First-principles data

According to HISS, monoclinic CaFe4La3O12 (Pm) has a maximum spin magnetic moment on a single atom of 4.131 Bohr magnetons.